OFR2 predicts that TaIrTiAl in F-43m (remark: not the ground state) has a near-Fermi-level density of states (DOS, window half-width ≈ 0.2 eV) of 0.381 states/eV per atom, a Fermi-surface average of v_F of 2.524 10⁵ m/s, a spin polarisation of the electronic states near the Fermi level of -10.82 % and a largest local magnetic moment (spin contribution) of 1.528 μB.
HSE06 predicts that Ga2Al2N3P in P3m1 (-0.8% biaxial strain in the (0001) plane) has a near-Fermi-level density of states (DOS, window half-width ≈ 0.2 eV) of 0.028 states/eV per atom, an elastic strain energy of 1.727 meV atom⁻¹ and a mean in-plane stress (negative in compression) of -2.672 GPa.
r2SCAN+rVV10 gives Nb3Bi in Pm-3n a near-Fermi-level density of states (DOS, window half-width ≈ 0.2 eV) of 0.366 states/eV per atom.
HSE06 predicts that Al3N2As in P3m1 has a near-Fermi-level density of states (DOS, window half-width ≈ 0.2 eV) of 0.106 states/eV per atom.
HSE12 gives L12 Ni3Sn (ε_biax = +1.5% in the (001) plane) a near-Fermi-level density of states (DOS, window half-width ≈ 0.2 eV) of 0.283 states/eV per atom, a Fermi-surface average of v_F of 3.035 10⁵ m/s, an elastic strain energy of 4.346 meV atom⁻¹ and a mean in-plane stress (negative in compression) of 3.650 GPa.
PBEsol+SOC gives Bi2In2S in R-3m a near-Fermi-level density of states (DOS, window half-width ≈ 0.2 eV) of 0.455 states/eV per atom.
optB88-vdW predicts that Mo2C in P-3m1 (lattice fixed to that of Ta2C) has a near-Fermi-level density of states (DOS, window half-width ≈ 0.2 eV) of 0.613 states/eV per atom and a Fermi-surface average of v_F of 5.307 10⁵ m/s.
PBEsol gives IrCoGeSi in Pmn21 (on the lattice of IrPdGeSi) a near-Fermi-level density of states (DOS, window half-width ≈ 0.2 eV) of 0.813 states/eV per atom.
SCAN gives TiNb5 in C2/m a near-Fermi-level density of states (DOS, window half-width ≈ 0.2 eV) of 1.474 states/eV per atom.
r2SCAN+SOC predicts that MgSc2Pd3 in P4/mmm (remark: doubtful) has a near-Fermi-level density of states (DOS, window half-width ≈ 0.2 eV) of 0.461 states/eV per atom.
r2SCAN+SOC gives D019 Ti3Sn in P63/mmc a near-Fermi-level density of states (DOS, window half-width ≈ 0.2 eV) of 1.027 states/eV per atom.
rev-vdW-DF2 predicts that VPd2Au in P4/mmm has a near-Fermi-level density of states (DOS, window half-width ≈ 0.2 eV) of 0.876 states/eV per atom and a Fermi-surface average of v_F of 4.120 10⁵ m/s.
LDA gives CdCo3O4 in R3m (remark: not the ground state) a near-Fermi-level density of states (DOS, window half-width ≈ 0.2 eV) of 1.156 states/eV per atom, a spin polarisation of the electronic states near the Fermi level of -79.03 % and a largest local magnetic moment (spin contribution) of 2.544 μB.
PBEsol predicts that Ta3Tl in P4/mmm has a near-Fermi-level density of states (DOS, window half-width ≈ 0.2 eV) of 0.517 states/eV per atom and a Fermi-surface average of v_F of 3.788 10⁵ m/s.
LDA gives Cu2ZnSnSe3Te in Cm a near-Fermi-level density of states (DOS, window half-width ≈ 0.2 eV) of 0.106 states/eV per atom.
rSCAN predicts that Y2CuAl in Fm-3m has a near-Fermi-level density of states (DOS, window half-width ≈ 0.2 eV) of 0.675 states/eV per atom and a Fermi-surface average of v_F of 3.115 10⁵ m/s.